DFT results

r2SCAN predicts that an O vacancy with Mg in place of Hf beside it near the interface of amorphous HfO2 on amorphous In2O3 (0.0 Å into the amorphous HfO2 from interface 1) (remark: one site in one model; a metastable level in HSE06; the same calculation in HSE06 missed its lab check) has an ε(+2/+1) − E$_{VBM}$, a-In$_{2}$O$_{3}$ of 0.60 eV and an ε(+1/0) − E$_{VBM}$, a-In$_{2}$O$_{3}$ of 0.40 eV.